Calculated properties

a-In–Ga–Zn–O with cation ratio In:Ga:Zn = 1:1:4, hydroxyl's O at interstitial H (charge +1)
functional: DFT-r2SCAN
remark: such values missed their lab check; a learned potential made the glass; most sites include a lasting rearrangement of the glass
size of the quadrupole coupling C_Q of ¹⁷O (mean over 23 sites): 5.12 MHz
size of the quadrupole coupling C_Q of ¹⁷O (lowest of 23 sites): 3.76 MHz
size of the quadrupole coupling C_Q of ¹⁷O (highest of 23 sites): 7.39 MHz
scatter (1σ) of the size of the quadrupole coupling C_Q of ¹⁷O (over 23 sites): 0.94 MHz
size of the quadrupole coupling C_Q of ¹⁷O (mean over the 4 sites where it's bonded to 1 Ga and 2 Zn): 5.01 MHz
size of the quadrupole coupling C_Q of ¹⁷O (mean over the 6 sites where it's bonded to 1 In and 2 Zn): 4.62 MHz